formula, symmetry, system, functional, remark, result, experiment
Al12W, No. 204, "silicon replacing aluminum, 1/24 substitution", GGA-PBEsol, -, density of states within about 0.4 eV of the Fermi energy 0.311 states/eV per atom, -
MoNb2ZrS8, No. 25, -, optB86b-vdW, "doubtful: a missing or small moment may come from starting with too little spin, or none", net magnetic moment μ 0.00 μB/atom, -
Sn2Ir, No. 225, "(311) surface plane, 7.7-Å-thick slab", r²SCAN, -, theoretical band gap 0.00 eV, "bulk Sn2Ir (Fm-3m): band gap 0 eV (a metal, no gap)"
CaCu4In, F-43m, "neutral N interstitial, 24-atom cell", GGA-PBEsol, -, density of states within about 0.4 eV of the Fermi energy 0.390 states/eV per atom, -
orthorhombic yttrium orthoferrite, -, "(001) surface plane, 5.1-Å-thick slab", HSE, "doubtful: the run may have ended in a false, metastable or unconverged electronic or spin state", largest atomic spin magnetic moment 2.643 Bohr magnetons, -
SnTi2N, No. 194, "(11-20) surface plane, 7.8-Å-thick slab", r2SCAN+SOC, -, theoretical band gap 0.00 eV, -
Al8RhIr2, -, "(001) slab, thickness t ≈ 11 Å (ordered-cell indices)", HSE, -, vacuum work function 4.70 eV, -
NiCo3, No. 139, "zinc replacing cobalt (site 2 of 2), 1/24 substitution", GGA-PBEsol, -, density of states within about 0.4 eV of the Fermi energy 1.068 states/eV per atom; degree of spin polarisation around EF -63.28 %; net μ_spin per cell 42.15 Bohr magnetons; largest atomic spin magnetic moment 1.701 Bohr magnetons, -